WSiC2 in P3m1 was studied in GGA-PBEsol, where its D(E) averaged from about 0.4 eV below to about 0.4 eV above EF equals 0.338 states/eV per atom.